DFT results

Eu3Hf2S7 in Cccm; PBE+U; volume 25 Å³/atom